| Crystal | Space group | System | Method | Volume [Å³/atom] |
|---|---|---|---|---|
| Ta5W | P-3m1 | at 16 GPa | PBEsol | 16.2 |
| Sn5Ge4Pb3 | Cm | - | LDA | 30.0 |
| ScAl2BN4 | Pm | - | PET-MAD-S 1.6 (machine-learned potential) | 10.2 |
| SrBePH | P3m1 | - | r2SCAN | 15.3 |
| Na3H2At | I4/mmm | +1% isotropic strain within the (001) plane | rev-vdW-DF2 | 21.9 |
| TaMoAs2 | Imm2 | +1% isotropic strain within the (100) plane | PBEsol | 16.6 |
| PbGa2Te4 | Cccm | - | r2SCAN+SOC | 32.8 |
| RbLi2F3 | I4/mmm | - | PBEsol | 12.2 |